| crystal | symmetry | theory | remark | E_f [eV per atom] |
|---|---|---|---|---|
| Be3ZnS2Te2 | R3m, No. 160 | DFT (PBEsol) | doubtful: it includes the strain energy of another functional's geometry | -0.58 |